Computed values

harmonic transition-state theory on rev-vdW-DF2 gives the surface reaction Si₃H₈* → SiH₃SiHSiH₃* + H* on silicon-terminated Mo₃Si(110) precovered with 3.0 CO/nm² (lateral cell area: 1.35 nm²) (remark: this method missed its lab check on clean surfaces' barriers; an adsorbate has partly split) a log10 of the backward rate constant in s⁻¹ (300 °C, per site at unit coverages) of 7.1. harmonic transition-state theory on optB88-vdW//rev-vdW-DF2 gives the reaction Co(Cp)* + O* → Co(cyclo[CCHCHCHCH])* + OH* on Co(0001) (remark: the same calculation in rev-vdW-DF2 missed its lab check on barriers; an adsorbate's ring lies on the surface, and has nearly left its metal) a log10 of the backward rate constant in s⁻¹ (300 °C, per site at unit coverages) of 5.0.